RPBE//r2SCAN+rVV10 predicts that the ligand transfer F* + Si(CH3)3(NMe2) → NMe2* + SiF(CH3)3, which hands NMe2 to a top Si atom (originally bonded to 3 O and 1 F) on low-cristobalite SiO2(101) with 4.9 F per nm² (1.63 nm² surface cell) (remark: r2SCAN+rVV10 missed its lab check on barriers) has an ETS − EIS of 1.82 eV.
HSE06 on r2SCAN+rVV10 geometries gives tetragonal (P42/nmc) ZrO2 with Ga on 12.5% of the cation sites and compensating vacancies on 3.12% of the O sites (clamped to the polar phase's (111) plane at +2% biaxial strain, in its own lowest orientation, one quasi-random Zr28Ga4O62 cell) (remark: the same calculation in r2SCAN+rVV10 missed its lab check; the polar phase is strongly distorted; the tetragonal cell is distorted, and is tetragonal only on average) a total energy difference with respect to the Pca2_1 ferroelectric film of -24.8 meV per formula unit.